First-principles data

Q: What does DFT (PBEsol) give for GeSi6C in Pm, no. 6?
A: The DOS within ~0.2 eV of EF is 0.104 states/eV per atom.

Task: estimate the DFT (r2SCAN) result for ReWS3Se in P3m1, no. 156.
Answer: DOS within ~0.2 eV of EF 0.346 states/eV per atom, spin polarization near the Fermi level 68.12 % and largest local magnetic moment (spin contribution) 0.769 μB

Q: What does DFT (PBEsol) give for PtZrGe2 in Pmn2_1, no. 31 (+3.6% (010) biaxial strain)?
A: The DOS within ~0.2 eV of EF is 0.412 states/eV per atom, the elastic strain energy is 25.61 meV/atom and the ⟨σ∥⟩ (tension positive) is 6.468 GPa.

Task: estimate the DFT (r2SCAN) result for AlTiGeN in P-6m2 (at 3 GPa) (remark: doubtful).
Answer: DOS within ~0.2 eV of EF 0.283 states/eV per atom

Q: What does DFT (PBE) give for NbVC2 in P-6m2, no. 187 (-4.5% (0001) biaxial strain)?
A: The DOS within ~0.2 eV of EF is 0.808 states/eV per atom, the average band velocity magnitude at EF is 3.001 10⁵ m/s, the spin polarization near the Fermi level is -2.40 %, the largest local magnetic moment (spin contribution) is 0.334 μB, the elastic strain energy is 85.39 meV/atom and the ⟨σ∥⟩ (tension positive) is -29.45 GPa.

Task: estimate the r²SCAN+rVV10 result for Si5Ge3Sn2 in R3m, no. 160 (-0.75% (0001) biaxial strain).
Answer: DOS within ~0.2 eV of EF 0.055 states/eV per atom

Task: estimate the DFT (PBEsol) result for CrFeCuIn in P4mm (at 8 GPa) (remark: not the ground state).
Answer: DOS within ~0.2 eV of EF 0.933 states/eV per atom, average band velocity magnitude at EF 1.878 10⁵ m/s, spin polarization near the Fermi level -2.46 % and largest local magnetic moment (spin contribution) 2.462 μB

Task: estimate the PW91 result for Hg2AsCl in R3m, no. 160.
Answer: DOS within ~0.2 eV of EF 0.134 states/eV per atom